Computed values

formula & symmetry & case & method & remark & result \\
\hline
CaMgY$_2$ & P4mm, No. 99 & Zr on the Ca site, 1/8 substitution & r2SCAN+SOC & doubtful: it includes the strain energy of another functional's geometry & substitution energy 0.79 eV \\
W$_3$VS$_5$Se$_3$ & Pm, No. 6 & - & HSE06 hybrid DFT & - & density of states within about 0.4 eV of the Fermi level 0.190 states/eV per atom \\
YNbSi & P4/nmm, No. 129 & - & DFT-LDA & - & density of states within about 0.4 eV of the Fermi level 0.829 states/eV per atom \\
Ag$_2$ZnZrSe$_4$ & Fmm2, No. 42 & - & DFT (PBEsol) & - & onset of strong absorption (10 per μm) 2.010 eV; reflectance at 589 nm 37.99 %; refractive index at 589 nm 4.076; extinction coefficient at 589 nm 0.727; refractive index at 193 nm 1.907; extinction coefficient at 193 nm 1.486 \\
VSnS4 & Imma & - & HSEsol & - & density of states within about 0.4 eV of the Fermi level 0.118 states/eV per atom; spin polarisation near the Fermi level 57.32 %; largest spin moment on one atom 1.167 μB \\
Ir$_2$NiCu$_2$Al$_3$ & Cmm2, No. 35 & neutral Cu-site vacancy, 32 atoms per supercell, pure elements as reference & SevenNet-l3i5 (machine-learned potential) & - & defect formation energy 0.90 eV \\
V4W & R-3m & - & PET-OMat-S (machine-learned potential) & - & bulk modulus 189 GPa \\
(10-11) TiCo$_6$Sn$_6$ surface & P6/mmm, No. 191 & 8.0 Å thick & DFT (PBEsol) & doubtful & mean distance to the nearest neighbour 2.524 Å; distance between the film's outermost nuclei 6.955 Å; shortest distance between two atoms 2.274 Å \\
(010) Hg$_2$Zn$_2$STe$_3$ surface & Cm, No. 8 & 6.5 Å thick & HSE06 hybrid DFT & - & calculated smallest direct gap 2.170 eV \\
In2Ga2SnO8 & C2/m & neutral Sn-on-In antisite, 39-atom cell, from the pure elements & MACE-MPA-0 (machine-learned potential) & doubtful: it relaxed to a cell whose proportions differ from the given one's by over 8% & defect formation energy -0.06 eV \\
Li2NiIn & F-43m & (110) surface, 8.7 Å film & DFT (PBEsol) & - & surface energy 1.04 J/m² \\
Hf$_3$AlC$_2$ MAX phase & - & neutral Al-site vacancy, supercell of 36 atoms & TASK & - & density of states within about 0.4 eV of the Fermi level 0.271 states/eV per atom \\